21R-ZnS (R3m): calculated and measured properties

Lattice constant c
- measured: 65.52 Å (21R, hexagonal axes)
- calculated, DFT-PBE: 66.14 Å

Lattice constant a
- measured: 3.82 Å (21R)
- calculated, DFT-PBE: 3.848 Å